Calculations on an O atom (bonded to 3 In at 2.09 to 2.16 Å) (the higher in coupling of 2 such) in amorphous In2O3 (quenched structure 7, no defects) with HSE06 on r2SCAN geometries (remark: such values missed their lab check; a learned potential made the glass) yield a ¹⁷O quadrupole coupling constant (C_Q) of 6.91 MHz.

Calculations on the reaction Cu(dmap)2* → Cu(dmap)* + dmap* on Al-terminated θ-CuAl2(001) precovered with 10.9 O per nm² (1.83 nm² cell, dmap: 1-dimethylamino-2-propoxide) with harmonic transition-state theory on RPBE//rev-vdW-DF2 (remark: the layer has a lower arrangement that the search missed; the surface itself rearranges; the layer rearranges into a higher form than its reference, and a lower one may exist) yield a log10(s_r) at 300 °C, with s_r the reactive sticking coefficient without blocking by the layer of -1.0.

Calculations on a hydroxyl's H at an O vacancy holding two H (charge +2) in indium gallium oxide (amorphous, 1 In per 1 Ga) with LAK on r2SCAN geometries (remark: such values missed their lab check, which had only other elements; a learned potential made the glass; some sites aren't minima in HSE06) yield an avg. absolute ²H QCC (C_Q, 8 sites) of 0.240 MHz, a lower end of the range of ²H C_Q magnitudes at 8 sites of 0.187 MHz, a highest absolute value of C_Q(²H) across 8 sites of 0.284 MHz and a spread (1 s.d.) in the absolute value of the nuclear quadrupole coupling constant C_Q of ²H among 8 sites of 0.035 MHz.

Calculations on the reaction O-Fe(C5H5)* + H2 → O-FeH* + CpH (co-reactant's ligand exchange; following O-H* + FeCp2 → O-Fe(C5H5)* + CpH; the grafted Fe is bonded to one O and one OH of the surface) on α-cristobalite SiO2(101) with 4.9 single silanols per nm² (1.63 nm² cell) with transition-state theory on RPBE//r2SCAN+rVV10 (remark: r2SCAN+rVV10 missed its lab check on barriers) yield a lg(r/s⁻¹) per free surface site, gas → TS, 1 Torr, 100 °C of -11.3, a lg(r/s⁻¹) per free surface site, gas → TS, 1 Torr, 200 °C of -8.1, a lg(r/s⁻¹) per free surface site, gas → TS, 1 Torr, 300 °C of -6.1 and a lg(r/s⁻¹) per free surface site, gas → TS, 1 Torr, 400 °C of -4.6.